CTe2 in P42/mnm
functional: r2SCAN+D3(BJ)
mean electron effective mass: 0.65 electron masses

Hf$_{2}$SnS$_{5}$Se in P3m1, no. 156, (0001)-plane biaxial strain: -1.5%
functional: r2SCAN+D3(BJ)
mean electron effective mass: 0.48 electron masses